{"compound": "a bilayer of SnSSe (Se-Sn-S from the bottom) on GaSe in AbbA CbA stacking", "system": "sites lettered from the bottom, anions in capitals, strained to a common lattice", "method": "optB86b-vdW", "remark": "not checked against measurements; sensitive to the choice of valence shells", "E_rel (reference stacking: AbbA BaC) [meV per unit cell]": -3.86, "perpendicular distance between facing atomic planes of neighbouring layers [Å]": 3.121}
{"compound": "sphalerite-structure AlN:(Ca,Sn) with 16.7 at.% Ca and 16.7 at.% Sn relative to all cations", "system": "fully relaxed Al32Ca8Sn8N48 supercell, one special quasi-random structure", "method": "r2SCAN+rVV10", "mean Bader charge on Al atoms [e]": 2.48, "mean Bader charge on Sn atoms [e]": 1.95, "mean Bader charge on Ca atoms [e]": 1.43, "mean Bader charge on N atoms [e]": -2.22}
{"compound": "the aqueous cleavage of the Hf-O bond of Hf(OH)3-OHf(OH)3 (a cluster model of HfO2) by water", "system": "6 further explicit waters, in pure water, hydrolysis", "method": "r2SCAN-D4/SMD//B3LYP-D4", "remark": "this method missed its lab check; includes the metal's uptake of water; the metal may hold too few waters; forms with a further bridge, which can be much lower, were left out", "reactant-complex free energy at 25 °C, referenced to the free reactants [kJ/mol]": -121.1, "free energy change from the separate reactants to the Hf-O bond-breaking transition state at 25 °C [kJ/mol]": -75.3, "Gibbs energy ΔG of the post-reactive complex relative to the reactants at infinite separation (25 °C) [kJ/mol]": -100.4}
{"compound": "tetragonal (P42/nmc) HfO2 with Gd on 12.5% of the cation sites, Si on 6.25% of the cation sites and compensating vacancies on 3.12% of the O sites", "system": "stress-free, one quasi-random Hf26Gd4Si2O62 cell", "method": "DFT-PBEsol", "remark": "the same calculation in r2SCAN+rVV10 missed its lab check; the polar phase is strongly distorted; the tetragonal cell is distorted, and is tetragonal only on average", "energy above the polar orthorhombic phase (Pca2_1) [meV per formula unit]": -62.3}
{"compound": "w-AlN", "system": "pair made of O on the N site and Zr on the Al site, defect charge 0, total spin 1, approximate point group Cs", "method": "hybrid DFT (HSE06)", "remark": "the ground state is unsure", "summed spin population Σρ(Al) [electrons]": 0.44, "summed spin population Σρ(N) [electrons]": 0.38, "summed spin population Σρ(O) [electrons]": 0.12, "summed spin population Σρ(Zr) [electrons]": 1.06}
{"compound": "zero-bias MIM junction of FE HfO2(111) (Pca2_1) with Ru(0001) on both sides", "system": "6 cation planes thick, hcp Ru strained to fit the film, abrupt single-domain model, polarization counted from cubic fluorite, with 1 O added for each outermost cation at its top interface, polarized away from the top interface", "method": "RPBE on r2SCAN+rVV10 geometries", "remark": "the same calculation in HSE06 missed its lab check", "electron barrier Φe at the interface with negative bound polarization charge [eV]": 2.73, "electron Schottky barrier height with polarization pointing toward the interface [eV]": 2.15, "Φp (P pointing away from the interface) [eV]": 1.74, "Φp (P pointing toward the interface) [eV]": 2.33}
{"compound": "aqueous oxidation of the Si-H bond of Si(OSiH3)(SiH3)2-H (a cluster model of silicon's native oxide) by ClO⁻", "system": "1 M etchant, +3 explicit H2O, multi-step oxidation", "method": "LC-ωPBE-D3(BJ)/SMD//B3LYP-D4", "remark": "this method missed its lab check; the change with temperature is unreliable; only the oxidant's O transfer was searched, and its Cl transfer may be much faster", "common logarithm of the transition-state theory (TST) rate per bond per second in 1 molar etchant at 80 °C": -1.3}
{"compound": "H adatom on Al/Co-terminated CoAl(110) with 5.5 AlCl per nm² preadsorbed", "system": "slab area 0.91 × 10⁻¹⁴ cm² per cell", "method": "RPBE//rev-vdW-DF2", "remark": "the same calculation in rev-vdW-DF2 missed its lab check on clean surfaces", "E_form (ref. H2(g)) [eV]": -0.64, "change in adsorption energy relative to the clean surface (positive = weaker binding) [eV]": -0.04}
{"compound": "cubic Y2O3", "space_group": "Ia-3", "system": "Bi on Y's site, charge -1, spin 1/2, on the Y site with 6 O at a mean 2.28 Å, about C3 symmetry, nucleus: Bi with 6 O at 2.37 to 2.61 Å, part of the defect and with the most spin", "method": "PBEsol on HSE06 geometries", "remark": "this charge is never the stable one", "N↑ − N↓ in the atom's Voronoi cell [electrons]": 0.410}
{"compound": "Si3N4/GaN structure with polar interfaces", "system": "N vacancy (charge 0; spin moment 1 μB; 3.4 Å into the amorphous Si3N4 from the interface at the Ga face (0001) of GaN; nearest its centre are Si at 1.5 Å, Si at 1.7 Å and Si at 1.8 Å) in a stack", "method": "PBEsol on HSE06 geometries", "remark": "atoms' shifts narrowly missed their lab check; one small model of the interface", "defect-induced initial-state N 1s binding-energy shift for one atom 2.8 Å from the defect center (higher-valued of 2 site types at that distance) [eV]": 0.13, "defect-induced initial-state N 1s core-level shift for one atom 2.9 Å from the defect center [eV]": 0.15, "defect-induced initial-state N 1s binding-energy shift for one atom 3.2 Å from the defect center (lower-valued of 2 site types at that distance) [eV]": -0.15, "defect-induced initial-state N 1s binding-energy shift for one atom 3.2 Å from the defect center (higher-valued of 2 site types at that distance) [eV]": 0.14, "defect-induced initial-state Si 2p core-level shift for one atom 3.3 Å from the defect center [eV]": 0.08, "defect-induced initial-state Si 2p core-level shift for one atom 3.4 Å from the defect center [eV]": -0.04}
{"compound": "ordered Hf0.5Zr0.5O2", "space_group": "Pc, no. 7", "system": "Rh on the Hf site, N↑ − N↓ equivalent to 1 μB at q = -2 and 0 μB at q = -3, higher-lying local minimum at q = -3", "method": "DD-r2SCAN", "remark": "a lower electronic state was found; one vibration describes it poorly; such barriers missed their lab check, and real ones can be far lower", "classical barrier for electron capture at charge state -2 (configuration-coordinate diagram) [eV]": 0.01, "Marcus barrier for electron capture in charge state -2 [eV]": 0.00}
{"compound": "MoOCl3 adsorbed on Mo(110) precovered with 14.3 Al per nm²", "system": "1.12 nm² cell", "method": "optB88-vdW//rev-vdW-DF2", "remark": "the same calculation in rev-vdW-DF2 missed its lab check on clean surfaces; it may split as it lands; an adsorbed state may be short-lived", "change in adsorption energy relative to the clean surface (positive = weaker binding) [eV]": 1.76}
{"compound": "antipolar orthorhombic (Pbca) HfO2 with Al on 3.12% of the cation sites and V on 3.12% of the cation sites", "system": "stress-free, one quasi-random Hf30AlVO64 cell", "method": "HSE06 on r2SCAN+rVV10 geometries", "remark": "not checked against measurements", "energy above the polar orthorhombic phase (Pca2_1) [meV per formula unit]": 4.0}
{"compound": "amorphous InZnO_x (In/Zn = 1/1)", "system": "O atom (neighbours Zn at 1.99 Å (which has 4 O), In at 2.13 Å (5 O), In at 2.14 Å (5 O), In at 2.15 Å (5 O); 2.81 Å from the defect) at an O vacancy (charge +2; the missing O was bonded to 3 In and 1 Zn; nearest metals In at 2.0 Å, Zn at 2.2 Å, In at 2.4 Å, In at 2.5 Å and In at 3.5 Å), broadening of 1 eV, energy axis shifted so the ZnO peak matches experiment", "method": "r2SCAN with a full core hole", "remark": "not checked against measurements; a learned potential made the glass", "O K-edge absorption cross section at the 1st of 2 peaks [Mb]": 1.03, "σ_peak (O K-edge, 2nd of 2 peaks) [Mb]": 1.00}
{"compound": "entrance-channel complex of the gas-phase WOF4 + Al(C2H5)3 → WO(C2H5)F3 + Al(C2H5)2F exchange reaction", "system": "multiplicity = 1", "method": "PBE0-D3(BJ)//ωB97X-D3(BJ)", "remark": "not checked against measurements", "ΔH_298 with respect to the isolated reactants [kJ/mol]": -37.4}
{"compound": "(0001)-oriented wurtzite-phase ZnO, surface-hydroxylated to 5.6 bridging OH groups/nm²", "system": "C atom (in C8H21N2Sn; bonded to 3 C and Sn) of the adsorbed product of the step O-H* + Sn(tBu)(NMe2)3 → O-Sn(tBu)(NMe2)2* + HNMe2, θ = 0.92 nm⁻²", "method": "r2SCAN ΔSCF on r2SCAN+rVV10 geometries", "remark": "not checked against measurements; the slab has an unscreened polarization field; the product may have lower forms", "core-level C 1s binding-energy shift (relative to C bonded to 3 C and Sn in gaseous Sn(tBu)(NMe2)3) [eV]": -2.13, "initial-state part of the C 1s shift (relative to C bonded to 3 C and Sn in gaseous Sn(tBu)(NMe2)3) [eV]": -1.14, "final-state (screening) part of the C 1s shift (relative to C bonded to 3 C and Sn in gaseous Sn(tBu)(NMe2)3) [eV]": -0.99}
{"compound": "polar orthorhombic (Pca21) HfO2 with Y on 12.5% of the cation sites and compensating vacancies on 3.12% of the O sites", "system": "(001) film at 0% biaxial strain, one quasi-random Hf28Y4O62 cell, uniform polarization reversal with the polar and spacer layers swapping roles", "method": "HSE06 on r2SCAN+rVV10 geometries", "remark": "not checked against measurements", "ΔEsw (switching barrier) [meV per formula unit]": 47.7}
{"compound": "amorphous InZnO_x (In/Zn = 1/5)", "system": "In atom (with a share of the trapped electrons; neighbours O at 2.14, 2.20, 2.33, 2.37 and 2.43 Å; nearest metal Zn at 2.90 Å; 1.94 Å from the defect) at an O vacancy (charge 0; the missing O was bonded to 2 In and 2 Zn; nearest metals Zn at 1.7 Å, In at 1.9 Å, In at 2.3 Å, Zn at 2.3 Å and Zn at 2.9 Å)", "method": "DFT (r2SCAN)", "remark": "not checked against measurements; a learned potential made the glass; it may ionize in a larger cell; with the core hole its sign may differ", "In 1s binding energy shift without final-state effects, relative to the In average in the defect-free film [eV]": 0.31, "ΔEB(In 1s, initial state) with respect to the same site in the defect-free cell [eV]": 0.43}
{"compound": "otherwise H-covered Si(110)", "system": "band of the bend of SiH bonded to three Si (8 modes per cell) at the reacting site after the step SnCl4(g) → SnCl3* + Cl* (at two bonded surface atoms (bare Si and bare Si)), 1.3 nm² cell", "method": "r2SCAN+rVV10", "remark": "the product may have lower forms", "lower end of the band's harmonic frequency range [1/cm]": 606, "harmonic wave number of the uppermost mode in the band [1/cm]": 655}
{"compound": "(101)-oriented alpha-cristobalite SiO2 with 4.9 Q3 Si-OH surface sites per nm²", "system": "band of the umbrella of CH3 bonded to Si (3 modes per cell) at the reacting site before the step O-SiMe3* + MgCp2 → O-Mg(C5H5)* + Si(C5H5)Me3 (earlier: SiMe3(NMe2) binds at O-H and loses NMe2 as HNMe2), computational cell 1.6 nm² in area", "method": "DFT-PBEsol", "remark": "such values missed their lab check in r2SCAN+rVV10", "intensity-weighted harmonic frequency ΣI_iω_i/ΣI_i [1/cm]": 1216}
{"compound": "a-In–Ga–Zn–O with cation ratio In:Ga:Zn = 2:3:1", "system": "Zn atom (with a share of the trapped electrons; neighbours O at 1.92, 1.93 and 1.98 Å; nearest metal Ga at 2.32 Å; 4.32 Å from the defect) at interstitial H (charge -1; as a hydroxyl; nearest metals In at 2.6 Å, Ga at 2.8 Å, In at 2.9 Å, Ga at 3.0 Å and In at 3.1 Å)", "method": "DFT (r2SCAN)", "remark": "such values missed their lab check; a learned potential made the glass; metals trap two of the electrons, and in HSE06 such forms are almost never as stable as charge +1; includes a lasting rearrangement of the glass; the sign means little, as η is near 1", "nuclear quadrupole coupling constant C_Q of ⁶⁷Zn [MHz]": 8.7, "EFG tensor asymmetry": 0.92}
{"compound": "hydroxylated monoclinic HfO2(001), with 7.6 bridging OH per nm², then modified (OH replaced by Cl: 5.7 per nm²)", "system": "recoil ejection of HfCl from the surface, kick along the outward normal to the group HfCl as a whole with ligands that it shared with its neighbours, which has 4 Hf-O, 1 Hf-Cl and 1 Cl-Hf bonds to the surface and whose Hf lies 2.52 Å below the highest atom, 1.06 nm² cell at 0 K", "method": "r2SCAN molecular dynamics", "remark": "not checked against measurements; may be off, as the trajectory didn't conserve energy well", "estimated asymptotic outward kinetic energy of HfCl2O for an initial recoil energy of 13.77 eV [eV]": 0.19}
{"compound": "dissociation of adsorbed SiH2I2 into adsorbed SiH2I and adsorbed I on the Si-terminated (011) surface of IrSi (b < a < c setting) precovered with 7.6 Si per nm²", "system": "slab area 1.57 × 10⁻¹⁴ cm² per cell", "method": "optB88-vdW//rev-vdW-DF2", "remark": "the same calculation in rev-vdW-DF2 missed its lab check on clean surfaces' barriers; DFT didn't follow the whole path; it binds differently on the clean surface; the clean surface's value is doubtful", "transition-state energy relative to that on the clean surface, both referenced to the gas phase [eV]": -0.01}
{"compound": "bare ZrN(100)", "system": "ordered monolayer of the thiol C18H38S (R-SH → RS* + ½ H2, R = octadecyl), 3.82 molecules per nm², 2 per cell", "method": "rev-vdW-DF2", "N_gauche in the tails [per cell]": 0, "number of adsorbate–surface bonds averaged over the molecules [per molecule]": 2, "average adsorbate–substrate bond length d(S–Zr) [Å]": 2.74}
{"compound": "amorphous Ga-Zn oxide (Ga:Zn = 2:1)", "system": "O atom (bonded to 2 Ga and 1 Zn; 3.28 Å from the defect) at an O vacancy holding two H (charge +2; as one H on metal and a hydroxyl; the missing O was bonded to 2 Ga and 1 Zn; nearest metals Ga at 1.8 Å, Ga at 1.9 Å, Zn at 3.2 Å, Ga at 3.4 Å and Ga at 3.5 Å)", "method": "DFT (r2SCAN)", "remark": "such values missed their lab check; a learned potential made the glass", "¹⁷O C_Q [MHz]": 5.46, "EFG tensor asymmetry": 0.59}
{"compound": "interstitial O near the interface of Al2O3 on Al0.25Ga0.75N(0001)", "system": "5.9 Å into the Al0.25Ga0.75N from interface 1, the Ga face, (0001), of Al0.25Ga0.75N against Al2O3, bonded to 1 Al + 3 Ga at charge +2, bonded to 1 Al + 2 Ga at charge -2", "method": "TASK", "remark": "one site in one model; shallow levels aren't counted; includes a wider rearrangement of the stack; the defect moves or rebonds away from this site; its depth differs with its charge", "thermodynamically stable charge state for EF at the Al0.25Ga0.75N valence band maximum [e]": 2, "stable charge state for the Fermi level at the Al0.25Ga0.75N conduction band minimum [e]": -2}
{"compound": "cubic diamond (C)", "system": "Mg substitutional, total magnetic moment 1 μB for q = -1 and 0 μB for q = -2", "method": "hybrid DFT (HSE06)", "remark": "such values missed their lab check", "free-to-bound emission linewidth at 0 K (electron capture in charge state -1) [eV]": 0.29, "emission bandwidth at 0 K for hole capture by a center of charge -2 [eV]": 0.27}
{"compound": "Si dangling bond with two N and one O back bonds near the Si(001)/Si2N2O interface", "system": "3.4 Å into the amorphous Si2N2O from interface 2, total charge 0, reaction: Si• + H2 → Si-H + H", "method": "hybrid DFT (HSE06)", "remark": "one path at one site in one model; an end point may not be fully relaxed; not checked against measurements", "reaction energy at infinite separation of reactants and products [eV]": 0.84}
{"compound": "one Re atom on free-standing monolayer 1H-MoSe2 with two Se vacancies, one in each face and as close as they can be", "method": "RPBE on r2SCAN+rVV10 geometries", "remark": "the same calculation in r2SCAN+rVV10 missed its lab check", "adsorption energy at the most stable site, relative to the isolated atom (positive = bound) [eV]": 4.00, "transition-state energy for penetration relative to the free atom [eV]": -2.61, "energy at the most stable site relative to an adatom on the pristine sheet [eV]": -3.43, "energy relative to an adatom on the pristine sheet at the transition state for passing through [eV]": -2.04}
{"compound": "gaseous RhBr4", "system": "name: rhodium tetrabromide", "method": "G0W0@ωB97X-D3(BJ)//ωB97X-D3(BJ)", "remark": "not checked against measurements", "EB of occupied level 19 (numbered from the HOMO, degenerate levels grouped) [eV]": 14.0, "EB of occupied level 20 (numbered from the HOMO, degenerate levels grouped) [eV]": 24.1, "EB of occupied level 21 (numbered from the HOMO, degenerate levels grouped) [eV]": 24.4, "EB of occupied level 22 (numbered from the HOMO, degenerate levels grouped) [eV]": 24.7}
{"compound": "CCCH2CHC(O)O* + O* → CCCH2CC(O)O* + OH* on Ir(100)", "method": "RPBE//rev-vdW-DF2", "activation energy Ea (reference: reactants adsorbed separately) [eV]": 1.13}
{"compound": "B3-type Zn0.67Mg0.33O:Y with cation-site occupancies of 12.5% Y and 6.25% compensating vacancies", "system": "fully relaxed Zn23Mg16Y6O48 supercell, one special quasi-random structure", "method": "r2SCAN+rVV10", "remark": "not checked against measurements", "E − Ewz [meV per formula unit]": 32.3}